When ordered PtSe₁.₈Te₀.₂ in P1, triclinic is calculated with r²SCAN+rVV10, the density of states within about 0.4 eV of the Fermi level is 0.253 states/eV per atom. We ran HSE06 on a sheet of PbGeI4 in C2/m (3 layers) and found that its ionization potential is 6.5 eV.